Ta2WNbP4 [#187] | r²SCAN | resistivity at 300 K: 24.9 μΩ cm
HfV$_2$C$_2$N [P3m1, No. 156], in the HfTi$_2$C$_2$N lattice | TPSS | computed band gap: 0.00 eV